Computed values

| Formula | System | Method | Remark | Thermochemical threshold energy at 0 K [eV] |
|---|---|---|---|---|
| electron-impact fragmentation of ReO₂Br gas into the cation ReOBr⁺ and the atomic anion O⁻ | - | ωB97M-V//ωB97X-D3(BJ) | not checked against measurements | 14.08 |
| gas-phase ion-pair formation e⁻ + Ru(C4H6) → Ru⁻ + 1,3-C4H6⁺ + e⁻ | ligand: butadiene | ωB97M-V//ωB97X-D3(BJ) | not checked against measurements; unsure, as CCSD(T) disagrees; an atom's spin-orbit lowering may be too small | 10.12 |
| gas-phase electron-impact dissociative ionization e + SOF₃ → SF₃⁺ + O + 2e | - | CCSD(T)//ωB97X-D3(BJ) | not checked against measurements | 12.21 |
| ionizing collision of an electron with a free CuFCl molecule producing CuCl + F⁺ + 2e | - | ωB97M-V//ωB97X-D3(BJ) | not checked against measurements | 20.74 |
| gas-phase dissociative electron attachment e⁻ + TeHPh → TeH⁻ + Ph | - | CCSD(T)//ωB97X-D3(BJ) | not checked against measurements | 0.68 |
| the gas-phase dissociative electron attachment e⁻ + TaI4 → TaI3 + I⁻ | - | ωB97M-V//ωB97X-D3(BJ) | not checked against measurements; a ground state's spin is unsure | 0.04 |
| dissociative electron capture by gaseous AlHF₂ to give AlF₂⁻ and atomic hydrogen | - | r2SCAN-D4//ωB97X-D3(BJ) | not checked against measurements | 1.68 |
| gas-phase dissociative ionization e⁻ + WF5(NEt2) → WF5 + NEt2⁺ (rearranged) + 2 e⁻ | - | PBE0-D3(BJ)//ωB97X-D3(BJ) | not checked against measurements | 8.22 |